Calculated properties

Calculations on gaseous NiCl2 (10 Pa mixed with 100 Pa of N2) with PBE0-D3(BJ) (remark: not checked against measurements; a ground state's spin is unsure) yield a log10 f_monomer at equilibrium, formula-unit basis, 100 °C of -3.6, a log10 f_monomer at equilibrium, formula-unit basis, 200 °C of -1.7, a log10 f_monomer at equilibrium, formula-unit basis, 300 °C of -0.4 and a log10 f_monomer at equilibrium, formula-unit basis, 400 °C of 0.0.